Simulation summary

[r2SCAN] Cs₃YAc₂O₆ (cesium yttrium actinium oxide) [C2/m]: ΔE(VB1–VB2) = 0.00 eV
[r2SCAN+rVV10] C₁₄H₁₂N₂O₃S [P1̄]: ΔE(VB1–VB2) = 0.07 eV